Relaxed structures from a DFT study of a vacancy of C next to a vacancy of Si in SiC (P63mc)

They can include metastable forms and reference structures, such as a clean host or a free molecule. Learned potentials proposed many of the starting structures, and made any amorphous part.

A periodic cell (199 C and 199 Si atoms, charge -1, net moment 1 μB), relaxed in HSE06:
398
Lattice="15.3638 0 0 -7.6819 13.3055 0 0 0 20.1123" pbc="T T T"
Si 0 0 0
Si 3.072 0 0
Si 6.145 0 0.001
Si 9.219 0 0.001
Si 12.291 0 0
Si -1.536 2.662 0.001
Si 1.536 2.662 0.001
Si 4.608 2.661 0.002
Si 7.682 2.661 0.002
Si 10.755 2.661 0.002
Si -3.073 5.323 0.002
Si 0 5.323 0.002
Si 3.072 5.323 0.002
Si 6.145 5.323 0.002
Si 9.218 5.323 0.002
Si -4.609 7.983 0.001
Si -1.537 7.983 0.001
Si 1.536 7.983 0.001
Si 4.609 7.983 0.001
Si 7.682 7.983 0.001
Si -6.146 10.644 0
Si -3.073 10.644 0
Si 0 10.644 0
Si 3.073 10.644 0
Si 6.145 10.644 0
C 0 0 1.884
C 3.072 -0.001 1.882
C 6.145 -0.001 1.883
C 9.219 -0.001 1.883
C 12.292 -0.001 1.882
C -1.536 2.661 1.884
C 1.536 2.661 1.884
C 4.608 2.661 1.883
C 7.682 2.661 1.882
C 10.755 2.661 1.883
C -3.073 5.322 1.885
C 0 5.322 1.886
C 3.072 5.322 1.885
C 6.145 5.322 1.884
C 9.219 5.322 1.884
C -4.609 7.982 1.884
C -1.537 7.983 1.886
C 1.536 7.983 1.886
C 4.608 7.982 1.884
C 7.682 7.982 1.883
C -6.146 10.643 1.884
C -3.073 10.643 1.884
C 0 10.644 1.884
C 3.073 10.643 1.884
C 6.145 10.643 1.884
Si 0 1.774 2.517
Si 3.072 1.773 2.516
Si 6.146 1.775 2.516
Si 9.218 1.775 2.516
Si 12.291 1.773 2.516
Si -1.537 4.435 2.519
Si 1.537 4.435 2.519
Si 4.609 4.434 2.519
Si 7.682 4.434 2.518
Si 10.754 4.434 2.519
Si -3.073 7.095 2.519
Si 0 7.096 2.518
Si 3.073 7.095 2.519
Si 6.145 7.095 2.518
Si 9.218 7.095 2.518
Si -4.609 9.756 2.517
Si -1.536 9.757 2.517
Si 1.536 9.757 2.517
Si 4.609 9.756 2.517
Si 7.682 9.756 2.516
Si -6.146 12.418 2.515
Si -3.074 12.418 2.514
Si 0 12.418 2.515
Si 3.074 12.418 2.514
Si 6.145 12.418 2.515
C 0 1.773 4.405
C 3.071 1.772 4.401
C 6.146 1.774 4.399
C 9.218 1.774 4.399
C 12.293 1.772 4.401
C -1.537 4.434 4.408
C 1.537 4.434 4.408
C 4.609 4.434 4.405
C 7.682 4.435 4.401
C 10.755 4.434 4.405
C -3.073 7.094 4.408
C 0 7.096 4.408
C 3.073 7.094 4.408
C 6.145 7.095 4.404
C 9.218 7.095 4.404
C -4.609 9.755 4.406
C -1.536 9.757 4.407
C 1.536 9.757 4.407
C 4.609 9.755 4.406
C 7.682 9.755 4.405
C -6.146 12.416 4.404
C -3.075 12.416 4.401
C 0 12.418 4.402
C 3.075 12.416 4.401
C 6.146 12.416 4.404
Si 0 -0.001 5.028
Si 3.072 0 5.028
Si 6.143 0.003 5.025
Si 9.221 0.003 5.025
Si 12.292 0 5.028
Si 1.538 2.659 5.032
Si 4.61 2.658 5.034
Si 7.682 2.663 5.04
Si 10.753 2.658 5.034
Si 13.826 2.659 5.032
Si 0 5.32 5.032
Si 3.077 5.318 5.036
Si 6.148 5.318 5.037
Si 9.215 5.318 5.037
Si 12.287 5.318 5.036
Si -1.538 7.982 5.032
Si 1.537 7.982 5.032
Si 4.611 7.98 5.033
Si 7.682 7.979 5.031
Si 10.753 7.98 5.033
Si -3.074 10.645 5.03
Si 0 10.647 5.031
Si 3.073 10.645 5.03
Si 6.146 10.642 5.029
Si 9.218 10.642 5.029
C 6.14 0.001 6.899
C 9.224 0.001 6.899
C -1.537 2.66 6.914
C 1.536 2.66 6.914
C 4.607 2.654 6.903
C 7.682 2.666 6.907
C 10.756 2.654 6.903
C 0 5.322 6.917
C 3.076 5.319 6.92
C 6.149 5.319 6.906
C 9.214 5.319 6.906
C 12.288 5.319 6.92
C -1.537 7.983 6.916
C 1.536 7.983 6.916
C 4.609 7.98 6.916
C 7.682 7.981 6.914
C 10.754 7.98 6.916
C -3.073 10.645 6.914
C 0 10.648 6.917
C 3.073 10.645 6.914
C 6.146 10.642 6.913
C 9.218 10.642 6.913
C -7.682 13.303 6.912
C -4.612 13.302 6.911
C 4.612 13.302 6.912
Si 1.536 0.887 7.541
Si 4.61 0.893 7.537
Si 7.682 0.905 7.529
Si 10.753 0.893 7.537
Si 13.827 0.887 7.541
Si 0 3.545 7.545
Si -1.541 6.206 7.546
Si 1.54 6.206 7.546
Si 7.682 6.194 7.544
Si -3.076 8.87 7.544
Si 0 8.873 7.544
Si 3.076 8.87 7.544
Si 6.147 8.865 7.543
Si 9.217 8.865 7.543
Si -4.611 11.531 7.541
Si -1.537 11.543 7.543
Si 1.537 11.543 7.543
Si 4.61 11.531 7.541
Si 7.682 11.529 7.541
Si 3.083 3.54 7.554
Si 6.148 3.538 7.597
Si 9.216 3.538 7.597
Si 12.28 3.54 7.554
Si 4.622 6.197 7.555
Si 10.742 6.197 7.555
C 7.682 0.718 9.358
C 1.531 0.884 9.435
C 4.594 0.889 9.429
C 10.769 0.889 9.429
C 13.833 0.884 9.435
C 0 3.547 9.437
C 3.045 3.537 9.445
C 12.319 3.537 9.445
C 6.034 3.589 9.393
C 9.329 3.589 9.393
C -1.537 6.212 9.437
C 1.537 6.212 9.437
C 4.61 6.225 9.445
C 7.682 6.202 9.433
C 10.753 6.225 9.445
C -3.073 8.876 9.437
C 0 8.877 9.437
C 3.073 8.876 9.437
C 6.148 8.87 9.435
C 9.216 8.87 9.435
C -4.614 11.531 9.435
C -1.547 11.534 9.438
C 1.546 11.534 9.438
C 4.614 11.531 9.435
C 7.682 11.53 9.434
Si 3.072 0.005 10.046
Si 6.137 0.03 10.038
Si 9.227 0.03 10.038
Si 12.292 0.005 10.046
Si 4.643 2.684 10.023
Si 10.721 2.684 10.023
Si 3.082 5.315 10.045
Si 6.156 5.257 10.022
Si 9.207 5.257 10.022
Si 12.281 5.315 10.045
Si 7.682 7.963 10.044
Si -3.076 10.648 10.05
Si 3.075 10.648 10.05
Si 0 10.659 10.047
Si -1.531 2.662 10.051
Si 1.531 2.662 10.051
Si 0 5.322 10.051
Si -1.538 7.986 10.051
Si 1.537 7.986 10.051
Si 4.61 7.981 10.05
Si 10.754 7.981 10.05
Si 6.147 10.64 10.05
Si 9.216 10.64 10.05
Si -7.682 13.303 10.051
C 0 -0.001 11.942
C 3.074 0.004 11.94
C 6.167 0.037 11.936
C 9.197 0.037 11.936
C 12.29 0.004 11.94
C 1.538 2.661 11.944
C 4.627 2.671 11.938
C 10.737 2.671 11.938
C 13.825 2.661 11.944
C -3.073 5.323 11.941
C 0 5.324 11.942
C 3.073 5.323 11.941
C 6.154 5.287 11.938
C 9.21 5.288 11.938
C -1.537 7.988 11.941
C 1.536 7.988 11.941
C 4.612 7.979 11.943
C 7.682 7.976 11.939
C 10.752 7.979 11.943
C -6.146 10.644 11.941
C 6.146 10.644 11.941
C -3.069 10.655 11.942
C 0 10.655 11.94
C 3.069 10.655 11.942
Si 0 1.772 12.571
Si 3.08 1.775 12.568
Si 6.136 1.791 12.591
Si 9.227 1.792 12.591
Si 12.284 1.775 12.568
Si -1.538 4.437 12.566
Si 1.537 4.437 12.566
Si 4.607 4.437 12.564
Si 7.682 4.434 12.59
Si 10.757 4.437 12.564
Si -3.073 7.096 12.565
Si 0 7.098 12.566
Si 3.073 7.096 12.565
Si 6.154 7.083 12.565
Si 9.21 7.083 12.565
Si -4.611 9.759 12.569
Si -1.535 9.763 12.566
Si 1.535 9.763 12.566
Si 4.611 9.759 12.569
Si 7.682 9.752 12.566
Si -6.145 12.419 12.567
Si -3.073 12.436 12.569
Si 0 12.427 12.564
Si 3.072 12.436 12.569
Si 6.145 12.419 12.567
C 0 1.773 14.464
C 3.074 1.775 14.463
C 6.15 1.781 14.468
C 9.213 1.781 14.468
C 12.289 1.775 14.463
C -1.536 4.436 14.462
C 1.536 4.436 14.462
C 4.606 4.437 14.462
C 7.682 4.429 14.468
C 10.757 4.437 14.462
C -3.072 7.098 14.461
C 0 7.098 14.461
C 3.072 7.098 14.461
C 6.146 7.093 14.46
C 9.217 7.093 14.46
C -4.609 9.759 14.462
C -1.536 9.76 14.461
C 1.536 9.76 14.461
C 4.609 9.759 14.462
C 7.682 9.756 14.461
C -6.145 12.419 14.462
C -3.071 12.424 14.461
C 0 12.422 14.459
C 3.07 12.424 14.461
C 6.145 12.419 14.462
Si 0 0 15.083
Si 3.072 0.002 15.083
Si 12.292 0.002 15.083
Si -1.536 2.663 15.082
Si 1.536 2.663 15.082
Si 4.603 2.669 15.085
Si 7.682 2.664 15.102
Si 10.761 2.669 15.085
Si -3.07 5.325 15.082
Si 0 5.324 15.081
Si 3.07 5.325 15.082
Si 6.138 5.323 15.084
Si 9.226 5.323 15.084
Si -4.609 7.983 15.08
Si -1.536 7.985 15.081
Si 1.536 7.985 15.081
Si 4.609 7.983 15.08
Si 7.682 7.982 15.082
Si -6.146 10.644 15.082
Si -3.073 10.646 15.08
Si 0 10.645 15.081
Si 3.072 10.646 15.08
Si 6.146 10.645 15.082
Si -1.534 13.303 15.084
Si 1.534 13.303 15.084
C 0 0 16.969
C 3.073 0.001 16.969
C 6.146 0.002 16.969
C 9.217 0.002 16.969
C 12.291 0.001 16.969
C -1.537 2.662 16.969
C 1.536 2.662 16.969
C 4.609 2.662 16.97
C 7.682 2.662 16.978
C 10.754 2.662 16.97
C -3.072 5.323 16.969
C 0 5.323 16.969
C 3.072 5.323 16.969
C 6.146 5.322 16.969
C 9.218 5.322 16.969
C -4.61 7.984 16.967
C -1.536 7.985 16.968
C 1.536 7.985 16.968
C 4.609 7.984 16.967
C 7.682 7.983 16.968
C -6.146 10.645 16.969
C -3.073 10.646 16.967
C 0 10.646 16.968
C 3.073 10.646 16.967
C 6.146 10.645 16.969
Si 1.536 0.888 17.598
Si 4.608 0.888 17.599
Si 7.682 0.886 17.603
Si 10.756 0.888 17.599
Si 13.828 0.888 17.598
Si 0 3.549 17.598
Si 3.071 3.55 17.599
Si 6.143 3.55 17.603
Si 9.22 3.55 17.603
Si 12.292 3.55 17.599
Si -1.536 6.211 17.599
Si 1.536 6.211 17.599
Si 4.608 6.21 17.599
Si 7.682 6.21 17.599
Si 10.756 6.21 17.599
Si -3.073 8.871 17.597
Si 0 8.871 17.598
Si 3.073 8.871 17.597
Si 6.145 8.87 17.598
Si 9.218 8.87 17.598
Si -4.61 11.531 17.598
Si -1.537 11.531 17.598
Si 1.536 11.531 17.598
Si 4.61 11.531 17.598
Si 7.682 11.531 17.599
C 1.536 0.887 19.489
C 4.609 0.887 19.489
C 7.682 0.887 19.49
C 10.755 0.887 19.489
C 13.828 0.887 19.489
C 0 3.549 19.489
C 3.072 3.549 19.489
C 6.145 3.549 19.491
C 9.219 3.549 19.491
C 12.291 3.549 19.489
C -1.536 6.21 19.49
C 1.536 6.21 19.49
C 4.609 6.209 19.489
C 7.682 6.209 19.489
C 10.755 6.209 19.489
C -3.073 8.87 19.488
C 0 8.871 19.489
C 3.073 8.87 19.488
C 6.145 8.87 19.489
C 9.218 8.87 19.489
C -4.609 11.531 19.489
C -1.537 11.531 19.488
C 1.536 11.531 19.488
C 4.609 11.531 19.489
C 7.682 11.531 19.49

A periodic cell (199 C and 199 Si atoms, charge +1, net moment 1 μB), relaxed in DD-r2SCAN (15.1% exact exchange):
398
Lattice="15.3472 0 0 -7.6736 13.291 0 0 0 20.0951" pbc="T T T"
Si 6.139 0 -0.001
Si 9.208 0 -0.001
Si 7.673 2.658 -0.001
Si 6.139 5.317 -0.001
Si 9.207 5.317 -0.001
Si -4.605 7.975 -0.001
Si 4.604 7.975 -0.001
Si 7.673 7.975 0
Si -6.139 10.633 -0.001
Si -3.07 10.633 -0.001
Si 0 10.633 -0.001
Si 3.069 10.633 -0.001
Si 6.138 10.633 -0.001
C 0 -0.001 1.881
C 6.139 0 1.884
C 9.208 0 1.884
C 1.536 2.658 1.878
C 4.606 2.659 1.88
C 7.673 2.658 1.883
C 10.74 2.659 1.88
C 13.811 2.658 1.878
C 0 5.317 1.877
C 3.071 5.318 1.88
C 6.139 5.317 1.883
C 9.208 5.317 1.883
C 12.276 5.318 1.88
C -4.605 7.975 1.883
C -1.537 7.976 1.88
C 1.536 7.976 1.88
C 4.604 7.975 1.883
C 7.673 7.975 1.884
C -6.139 10.633 1.884
C -3.07 10.633 1.884
C 0 10.633 1.884
C 3.069 10.633 1.884
C 6.139 10.633 1.884
C -4.604 13.289 1.88
C 4.603 13.289 1.88
Si 0 1.772 2.501
Si 3.073 1.771 2.501
Si 6.139 1.772 2.51
Si 9.207 1.772 2.51
Si 12.274 1.771 2.501
Si -1.537 4.431 2.499
Si 1.536 4.431 2.499
Si 4.605 4.43 2.509
Si 7.673 4.431 2.511
Si 10.742 4.43 2.509
Si -3.07 7.089 2.509
Si 0 7.092 2.501
Si 3.07 7.089 2.509
Si 6.139 7.089 2.511
Si 9.208 7.089 2.511
Si -4.605 9.747 2.511
Si -1.535 9.747 2.51
Si 1.535 9.747 2.51
Si 4.604 9.747 2.511
Si 7.673 9.747 2.511
Si -6.139 12.405 2.509
Si -3.069 12.405 2.51
Si 0 12.405 2.511
Si 3.069 12.405 2.51
Si 6.138 12.405 2.509
C 0 1.773 4.392
C 3.076 1.769 4.389
C 6.139 1.772 4.402
C 9.207 1.772 4.402
C 12.271 1.769 4.389
C -1.538 4.432 4.388
C 1.537 4.432 4.388
C 4.604 4.431 4.401
C 7.673 4.431 4.402
C 10.742 4.431 4.401
C -3.07 7.089 4.401
C 0 7.093 4.39
C 3.07 7.089 4.401
C 6.139 7.089 4.402
C 9.208 7.089 4.402
C -4.605 9.747 4.402
C -1.535 9.746 4.403
C 1.535 9.746 4.403
C 4.604 9.747 4.402
C 7.673 9.748 4.402
C -6.14 12.406 4.402
C -3.07 12.405 4.403
C 0 12.404 4.403
C 3.069 12.405 4.403
C 6.139 12.406 4.402
Si 0 0.002 5.017
Si 3.069 0.001 5.019
Si 6.138 0 5.021
Si 9.208 0 5.021
Si 12.278 0.001 5.019
Si -1.531 2.664 4.993
Si 1.531 2.664 4.993
Si 4.604 2.659 5.019
Si 7.673 2.659 5.021
Si 10.742 2.659 5.019
Si -3.071 5.317 5.015
Si 0 5.305 4.99
Si 3.07 5.317 5.015
Si 6.139 5.317 5.021
Si 9.207 5.317 5.021
Si -4.606 7.975 5.02
Si -1.535 7.972 5.019
Si 1.535 7.972 5.019
Si 4.605 7.975 5.02
Si 7.673 7.976 5.021
Si -6.14 10.634 5.021
Si -3.07 10.632 5.021
Si 0 10.632 5.021
Si 3.07 10.632 5.021
Si 6.139 10.634 5.021
C 1.697 2.575 6.831
C 13.649 2.575 6.831
C 0 5.478 6.832
C 6.138 0 6.908
C 9.208 0 6.908
C 4.616 2.661 6.909
C 7.673 2.659 6.908
C 10.731 2.661 6.909
C 3.078 5.32 6.905
C 6.141 5.319 6.908
C 9.206 5.319 6.908
C 12.269 5.32 6.905
C -1.539 7.975 6.909
C 1.538 7.975 6.909
C 4.606 7.976 6.908
C 7.673 7.976 6.908
C 10.74 7.976 6.908
C -6.14 10.633 6.908
C -3.069 10.632 6.908
C 0 10.63 6.908
C 3.069 10.632 6.908
C 6.14 10.633 6.908
C -7.674 13.289 6.906
C -4.602 13.286 6.909
C 4.602 13.286 6.909
Si 1.522 0.881 7.533
Si 4.604 0.888 7.532
Si 7.673 0.886 7.534
Si 10.742 0.888 7.532
Si 13.824 0.881 7.533
Si 6.144 3.548 7.533
Si 9.202 3.548 7.533
Si 3.079 3.56 7.531
Si 12.268 3.56 7.531
Si -1.551 6.19 7.533
Si 1.551 6.19 7.533
Si 4.61 6.206 7.534
Si 7.673 6.205 7.534
Si 10.736 6.206 7.534
Si -3.074 8.861 7.534
Si 0 8.857 7.532
Si 3.073 8.861 7.534
Si 6.14 8.862 7.535
Si 9.206 8.862 7.535
Si -4.605 11.515 7.534
Si -1.535 11.518 7.534
Si 1.534 11.518 7.534
Si 4.605 11.515 7.534
Si 7.673 11.517 7.534
C 1.509 0.909 9.426
C 4.6 0.889 9.426
C 7.673 0.887 9.426
C 10.747 0.889 9.426
C 13.838 0.909 9.426
C 6.132 3.547 9.426
C 9.214 3.547 9.426
C 3.04 3.556 9.425
C 12.306 3.556 9.425
C -1.529 6.167 9.426
C 1.528 6.167 9.426
C 4.603 6.202 9.427
C 7.673 6.203 9.427
C 10.744 6.202 9.427
C -3.068 8.853 9.426
C 0 8.854 9.425
C 3.067 8.853 9.426
C 6.138 8.862 9.427
C 9.208 8.862 9.427
C -4.61 11.524 9.426
C -1.535 11.518 9.425
C 1.535 11.518 9.425
C 4.609 11.524 9.426
C 7.673 11.522 9.427
Si 6.14 -0.001 10.047
Si 9.207 -0.001 10.047
Si 7.673 2.656 10.05
Si 6.14 5.319 10.05
Si 9.207 5.319 10.05
Si 4.606 7.975 10.05
Si 7.673 7.975 10.049
Si 10.74 7.975 10.05
Si -3.068 10.634 10.049
Si 0 10.633 10.047
Si 3.067 10.634 10.049
Si 6.14 10.632 10.05
Si 9.207 10.632 10.05
Si 3.073 0.006 10.052
Si 12.274 0.006 10.052
Si 1.553 2.65 10.089
Si 13.793 2.65 10.089
Si 4.602 2.653 10.052
Si 10.744 2.653 10.052
Si 0 5.333 10.091
Si 3.078 5.32 10.059
Si 12.269 5.32 10.059
Si -1.529 7.974 10.052
Si 1.528 7.974 10.052
Si 7.673 13.284 10.059
C 0 0.001 11.937
C 3.066 0.003 11.931
C 6.138 0 11.93
C 9.209 0 11.93
C 12.281 0.003 11.931
C -1.526 2.664 11.944
C 1.526 2.664 11.944
C 4.6 2.66 11.932
C 7.673 2.659 11.931
C 10.746 2.66 11.932
C -3.07 5.317 11.937
C 0 5.306 11.945
C 3.07 5.317 11.937
C 6.139 5.317 11.932
C 9.208 5.317 11.932
C -4.605 7.975 11.932
C -1.534 7.97 11.931
C 1.534 7.97 11.931
C 4.604 7.975 11.932
C 7.673 7.975 11.932
C -6.14 10.633 11.932
C -3.07 10.632 11.931
C 0 10.631 11.93
C 3.07 10.632 11.931
C 6.139 10.633 11.932
Si 0 1.764 12.579
Si 3.077 1.768 12.568
Si 6.14 1.771 12.562
Si 9.206 1.771 12.562
Si 12.27 1.768 12.568
Si -1.543 4.435 12.58
Si 1.543 4.435 12.58
Si 4.608 4.432 12.566
Si 7.673 4.431 12.563
Si 10.739 4.432 12.566
Si -3.073 7.091 12.566
Si 0 7.097 12.568
Si 3.073 7.091 12.566
Si 6.14 7.09 12.563
Si 9.207 7.09 12.563
Si -4.605 9.747 12.563
Si -1.535 9.748 12.561
Si 1.534 9.748 12.561
Si 4.605 9.747 12.563
Si 7.673 9.746 12.563
Si -6.139 12.401 12.566
Si -3.068 12.404 12.561
Si 0 12.405 12.56
Si 3.068 12.404 12.561
Si 6.138 12.401 12.566
C 6.138 1.772 14.449
C 9.208 1.772 14.449
C -1.535 9.746 14.449
C 1.534 9.746 14.449
C -3.07 12.405 14.449
C 0 12.405 14.448
C 3.07 12.405 14.449
C 0 1.772 14.457
C 3.068 1.773 14.451
C 12.278 1.773 14.451
C -1.536 4.431 14.458
C 1.535 4.431 14.458
C 4.604 4.431 14.452
C 7.673 4.431 14.45
C 10.742 4.431 14.452
C -3.07 7.089 14.452
C 0 7.087 14.451
C 3.07 7.089 14.452
C 6.139 7.089 14.451
C 9.208 7.089 14.451
C -4.605 9.747 14.45
C 4.604 9.747 14.45
C 7.673 9.747 14.451
C -6.139 12.405 14.452
C 6.139 12.405 14.452
Si 6.139 0 15.072
Si 9.208 0 15.072
Si 1.536 2.658 15.079
Si 4.606 2.659 15.074
Si 7.673 2.659 15.072
Si 10.741 2.659 15.074
Si 13.811 2.658 15.079
Si 0 5.318 15.079
Si 3.072 5.318 15.077
Si 6.14 5.318 15.074
Si 9.207 5.318 15.074
Si 12.274 5.318 15.077
Si -4.606 7.976 15.074
Si -1.537 7.976 15.074
Si 1.536 7.976 15.074
Si 4.605 7.976 15.074
Si 7.673 7.975 15.074
Si -6.139 10.632 15.074
Si -3.07 10.633 15.072
Si 0 10.633 15.072
Si 3.07 10.633 15.072
Si 6.139 10.632 15.074
Si -4.604 13.289 15.074
Si 4.604 13.289 15.074
Si 7.673 13.288 15.077
C 0 -0.001 16.956
C 3.07 0 16.955
C 6.139 0 16.954
C 9.208 0 16.954
C 12.277 0 16.955
C -1.535 2.658 16.957
C 1.535 2.658 16.957
C 4.604 2.658 16.955
C 7.673 2.658 16.954
C 10.742 2.658 16.955
C -3.071 5.317 16.956
C 0 5.317 16.957
C 3.07 5.317 16.956
C 6.139 5.317 16.955
C 9.208 5.317 16.955
C -4.605 7.975 16.955
C -1.535 7.975 16.955
C 1.534 7.975 16.955
C 4.604 7.975 16.955
C 7.673 7.975 16.956
C -6.139 10.633 16.955
C -3.069 10.633 16.954
C 0 10.633 16.954
C 3.069 10.633 16.954
C 6.139 10.633 16.955
Si 1.535 0.885 17.585
Si 4.605 0.886 17.584
Si 7.673 0.886 17.584
Si 10.742 0.886 17.584
Si 13.812 0.885 17.585
Si 0 3.544 17.585
Si 3.071 3.545 17.585
Si 6.14 3.545 17.584
Si 9.207 3.545 17.584
Si 12.276 3.545 17.585
Si -1.536 6.204 17.585
Si 1.535 6.204 17.585
Si 4.605 6.204 17.585
Si 7.673 6.203 17.585
Si 10.741 6.204 17.585
Si -3.07 8.861 17.584
Si 0 8.862 17.584
Si 3.07 8.861 17.584
Si 6.139 8.861 17.585
Si 9.208 8.861 17.585
Si -4.604 11.518 17.584
Si -1.535 11.519 17.584
Si 1.534 11.519 17.584
Si 4.604 11.518 17.584
Si 7.673 11.518 17.585
C 1.535 0.885 19.472
C 4.604 0.886 19.473
C 7.673 0.886 19.473
C 10.742 0.886 19.473
C 13.812 0.885 19.472
C 0 3.544 19.472
C 3.07 3.545 19.472
C 6.139 3.545 19.472
C 9.207 3.545 19.472
C 12.277 3.545 19.472
C -1.536 6.203 19.472
C 1.535 6.203 19.472
C 4.605 6.203 19.473
C 7.673 6.203 19.474
C 10.742 6.203 19.473
C -3.07 8.861 19.473
C 0 8.861 19.473
C 3.07 8.861 19.473
C 6.139 8.861 19.474
C 9.208 8.861 19.474
C -4.604 11.518 19.472
C -1.535 11.519 19.473
C 1.534 11.519 19.473
C 4.604 11.518 19.472
C 7.673 11.518 19.473
Si 0 -0.001 20.092
Si 3.07 -0.001 20.092
Si 12.277 -0.001 20.092
Si -1.536 2.658 20.09
Si 1.535 2.658 20.09
Si 4.605 2.659 20.092
Si 10.741 2.659 20.092
Si -3.071 5.317 20.092
Si 0 5.317 20.09
Si 3.071 5.317 20.092
Si -1.536 7.976 20.092
Si 1.535 7.976 20.092
